First-principles data

r2SCAN+rVV10 run on α-cristobalite SiO2(101) with 4.9 single Si-OH groups per nm², reaction O-ZnMe* + O3 → O-Zn(OOOMe)* (oxidant's insertion; following O-H* + ZnMe2 → O-ZnMe* + CH4; the grafted Zn is bonded to one O of the surface), 1.63 nm² cell finished: TS distance between the Zn and O atoms that become bonded = 1.96 Å, TS distance between the C and O atoms that become bonded = 2.41 Å, TS bond length of the Zn–C bond that is cleaved = 2.47 Å, lower bound on the TS imaginary frequency = 168 cm⁻¹